First-principles data

[r²SCAN+U] GeNiO6Sb in P-31c: m_e* in the ab plane = 5.8 mₑ, c-axis electron effective mass = 6.5 mₑ
[r²SCAN+rVV10] Ba2NbS4 in I4/mmm: incompressibility = 68 GPa